{"formula": "gaseous SbH(NHMe)", "case": "name: hydrido(methylamido)antimony", "xc": "ωB97M-V//ωB97X-D3(BJ)", "remark": "not checked against measurements", "adiabatic EA [eV]": 1.10}
{"formula": "dissociation of adsorbed CH3N(CH2)CH3 into adsorbed CH3N(CH)CH3 and H on Ir(111)", "xc": "harmonic transition-state theory on r2SCAN+rVV10//rev-vdW-DF2", "remark": "the same calculation in rev-vdW-DF2 missed its lab check on barriers", "log10 of the forward rate constant in s⁻¹ at 200 °C": 10.5, "log10 of the forward rate constant in s⁻¹ at 300 °C": 10.9, "log10 of the forward rate constant in s⁻¹ at 400 °C": 11.2, "log10(k_rev/s⁻¹) at 300 °C, per site at unit coverages": 6.7}
{"formula": "CHF3 adsorption on Si(100)-2×1 with a single H on each atom of every dimer", "case": "adsorbed as the whole molecule, 0.85 per square nanometre", "xc": "r2SCAN+rVV10", "remark": "not checked against measurements", "E_slab+ads − E_slab − E_ads,free [eV]": -0.20}
{"formula": "reduced-density amorphous InGaZnO4 (ρ = 4.75 g cm⁻³)", "case": "In atom (bonded to 5 O; to 6 O without the defect; 2.43 Å from the defect) at an O vacancy (charge +2; the missing O was bonded to 1 In and 2 Ga; nearest metals Ga at 1.9 Å, Ga at 2.0 Å, In at 2.4 Å, Ga at 3.3 Å and Ga at 3.5 Å)", "xc": "LAK on r2SCAN geometries", "remark": "such values missed their lab check, which had only other elements; a learned potential made the glass", "¹¹⁵In NMR quadrupolar coupling parameter C_Q [MHz]": -69}